DFT results

Compound; Symmetry; lab value; Theory; Result
HfTe; R-3m; -; r²SCAN+rVV10; "mass density 9.32 g cm⁻³; E_compound − E_competing phases 384 meV per atom; cohesive energy Ec 5.02 eV atom⁻¹; density of states at the Fermi level 0.84 per eV per atom"
HfCoAl2; Cmcm; -; DFT (r2SCAN); "mass density 7.93 g cm⁻³; E_compound − E_competing phases 20 meV per atom; cohesive energy Ec 5.08 eV atom⁻¹; density of states at the Fermi level 0.45 per eV per atom"
BaAg2GeTe4; I222; -; r²SCAN+rVV10; "mass density 6.08 g cm⁻³; E_compound − E_competing phases 18 meV per atom; cohesive energy Ec 3.42 eV atom⁻¹; density of states at the Fermi level 0.05 per eV per atom"
Ba3GaN3HF; Pnma; -; DFT (r2SCAN); "mass density 5.30 g cm⁻³; E_compound − E_competing phases 86 meV per atom; cohesive energy Ec 4.15 eV atom⁻¹"
FeCo2B3; Cmcm; -; DFT (r2SCAN); "mass density 7.39 g cm⁻³; E_compound − E_competing phases 41 meV per atom; cohesive energy Ec 5.69 eV atom⁻¹; density of states at the Fermi level 0.37 per eV per atom"
Bi2InO6; P42/mnm; -; r²SCAN+rVV10; "mass density 8.36 g cm⁻³; E_compound − E_competing phases 40 meV per atom; cohesive energy Ec 4.04 eV atom⁻¹; density of states at the Fermi level 0.18 per eV per atom"
ZrO2-type SnO2; -; "SnO2 (P42/mnm): cohesive energy 330 kcal/mol (atomization energy per formula unit); SnO2 (rutile, P42/mnm): density 6.994 g/cm³"; DFT (r2SCAN); "mass density 7.28 g cm⁻³; E_compound − E_competing phases 87 meV per atom; cohesive energy Ec 4.76 eV atom⁻¹"
YBiGaSbO7; Imma; -; DFT (r2SCAN); "mass density 7.30 g cm⁻³; cohesive energy Ec 5.07 eV atom⁻¹"